Calculated properties

| compound | symmetry | case | method | remark | result |
|---|---|---|---|---|---|
| Sb2SSeI2 | Pmn21 | -3% biaxial strain in the (001) plane | PBE+D3(BJ) | - | energy relative to the unstrained structure 8.303 meV/atom; mean in-plane normal stress in the tension-positive convention -1.512 GPa |
| Fe6Co5Ni | Cmmm | ε_biax = +2% in the (100) plane | GGA-PBE | - | electronic density of states near the Fermi level (within about 0.4 eV) 0.859 states/eV per atom; spin polarisation near the Fermi level -64.56 %; highest spin moment of any atom 2.787 μ_B; energy relative to the unstrained structure 5.635 meV/atom; mean in-plane normal stress in the tension-positive convention 4.005 GPa |
| NiCu | P-6m2 | on the lattice of NiPt | GGA-PBEsol | doubtful | electronic density of states near the Fermi level (within about 0.2 eV) 1.104 states/eV per atom; spin polarisation near the Fermi level -33.85 %; c-axis Drude plasma frequency 3.680 eV |
| Ag3CuBr4 | R-3m | lattice parameters set to Ag3CuCl4 values | GFN1-xTB (tight binding) | - | theoretical minimum direct band gap 1.390 eV |
| Ga2ScAlO6 | P4/mmm | - | MACE-MPA-0 (machine-learned potential) | - | E_f -1.70 eV/atom |
| WAg | Pmma | - | r²SCAN | - | cell volume per atom 16.4 Å^3/atom |
| TaSn3S7Se | P3m1 | - | r2SCAN+rVV10 | - | cell volume per atom 22.7 Å^3/atom |
| CoPt3Ge2Si2 | P4mm | on the lattice of CoNi3Ge2Si2 | GGA-PBEsol | - | theoretical band gap Eg 0.00 eV |